With HSE06+D3, we obtain for tetragonal CHN (space group I4mm) (external pressure of 1 GPa) (remark: without LO-TO splitting) a top zone-centre optical mode of 3203 1/cm.